Task: estimate the r²SCAN+rVV10 result for the band of the C-C stretch of CH3 bonded to C (mixed with the C-C stretch of CH2 bonded to C and Si; one mode per cell) at the reacting site after the step O-H* + Si(nPr)(OMe)3 → O-Si(nPr)(OMe)2* + MeOH on α-cristobalite SiO₂(101) surface with 4.9 single silanol groups per nm² (1.6 nm² cell) (remark: such values missed their lab check in r2SCAN+rVV10; the product may have lower forms).
Answer: harmonic vibrational wavenumber ν̃ 1075 cm-1

Q: What does r²SCAN+rVV10 give for a gain peak (mostly the C-H stretch of CH3 bonded to C) in the infrared difference spectrum (after less before, reacting groups only, field normal to the surface, 20 cm-1 line width) of the step O-H* + AlEt3 → O-AlEt2* + C2H6 on hydroxylated (1̄11) surface of monoclinic HfO₂ with 2.3 terminal OH/nm² and 2.3 bridging OH/nm² (1.3 nm² cell) (remark: such values missed their lab check in r2SCAN+rVV10; the product may have lower forms)?
A: The harmonic vibrational wavenumber ν̃ is 2930 cm-1.

Q: What does r²SCAN+rVV10 give for the band of the bend of OH bonded to In and Zn (the lower in wavenumber of 2 such; one mode per cell) at the reacting site before the step O-H* + O-SiH2(NEt2)* → (O)2SiH2* + HNEt2 (earlier: SiH2(NEt2)2 binds at O-H and loses NEt2 as HNEt2) on amorphous InGaZnO₄ with 6.9 OH/nm² (1.2 nm² cell) (remark: such values missed their lab check in r2SCAN+rVV10; one small patch, and a learned potential made the glass; less sure, as it couples to atoms that were held)?
A: The harmonic vibrational wavenumber ν̃ is 610 cm-1.

Q: What does PBEsol at r²SCAN's lattice give for the O_F-V_F associate in CaF₂ (calcium fluoride) [#225] (charge -1, C2v symmetry, local vibrational mode: the 2nd highest of 3)?
A: The ω_harm is 455 cm-1.

Q: What does rev-vdW-DF2 give for the band of the symmetric N-H stretch of weakly hydrogen-bonded NH2 bonded to Si (one mode per cell) at the reacting site before the step N-H* + SiMe3(NMe2) → N-SiMe3* + HNMe2 on amorphous Si3N4 with 4.3 NH2 and 4.3 NH per nm² (1.2 nm² cell) (remark: such values missed their lab check in r2SCAN+rVV10; one small patch, and a learned potential made the glass)?
A: The harmonic vibrational wavenumber ν̃ is 3337 cm-1.

Q: What does PBEsol at r²SCAN's lattice give for the Li_Ga-Mn_Ga associate in GaN (gallium nitride) (charge 0, Cs symmetry, local vibrational mode: the 2nd highest of 7, mostly of atoms other than the defect's Li) (remark: may lie within the host's longitudinal optical band)?
A: The ω_harm is 729 cm-1.

Q: What does r²SCAN+rVV10 give for the band of the C-C stretch of CH3 bonded to C (mixed with the symmetric N-C stretch of CH bonded to two C and N; Ru-N stretch of N bonded to two C and Ru; the 4th highest in wavenumber of 4 such; one mode per cell) at the reacting site after the step SiH3(NiPr2) → SiH3* + NiPr2* on bare ruthenium (0001) substrate (1.0 nm² cell) (remark: such values missed their lab check in r2SCAN+rVV10; the product may have lower forms)?
A: The harmonic vibrational wavenumber ν̃ is 782 cm-1 and the harmonic vibrational frequency upon H-to-D isotopic substitution is 715 cm-1.

Q: What does HSE06 at r²SCAN's lattice give for the N_C-Hᵢ associate in zinc-blende silicon carbide (3C polytype, charge 0, C2v symmetry, local vibrational mode: the highest of 4)?
A: The ω_harm is 1658 cm-1.

Task: estimate the r²SCAN+rVV10 result for the band of the antisymmetric W-F stretch of F bonded to Mo and W (2 modes per cell) at the reacting site before the step WF5* → WF4* + F* (earlier: WF6 dissociates at its bond to F) on bare molybdenum (110) substrate (1.1 nm² cell) (remark: such values missed their lab check in r2SCAN+rVV10).
Answer: intensity-weighted mean harmonic frequency 508 cm-1

Task: estimate the rev-vdW-DF2 result for the band of the rock of CH3 bonded to C (mixed with the N-C stretch of CH2 bonded to C and N; C-C stretch of CH3 bonded to C; the 2nd highest in wavenumber of 3 such; one mode per cell) at the reacting site after the step Hf(NEtMe)4 → Hf(NEtMe)3* + NEtMe* on p(2×2) asymmetric-dimer phase of bare Ge(100) (1.3 nm² cell) (remark: the product may have lower forms).
Answer: harmonic vibrational wavenumber ν̃ 866 cm-1

Q: What does rev-vdW-DF2 give for the band of the symmetric C-H stretch of CH2 bonded to C and Zn (one mode per cell) at the reacting site before the step ZnEt* → Zn* + Et* (earlier: ZnEt2 dissociates at its bond to Et) on bare iridium (111) substrate (1.0 nm² cell) (remark: such values missed their lab check in r2SCAN+rVV10)?
A: The harmonic vibrational wavenumber ν̃ is 2941 cm-1.

Task: estimate the r²SCAN+rVV10 result for the band of the umbrella of CH3 bonded to Si (3 modes per cell) at the reacting site after the step S-H* + SiMe3(NMe2) → S-SiMe3* + HNMe2 on ZB ZnS(110) at a coverage of 1 H₂S per top-layer Zn (2/3 as H₂S*, 1/3 as SH* + H*) (1.2 nm² cell) (remark: the product may have lower forms).
Answer: intensity-weighted mean harmonic frequency 1263 cm-1 and harmonic vibrational frequency upon H-to-D isotopic substitution 1005 cm-1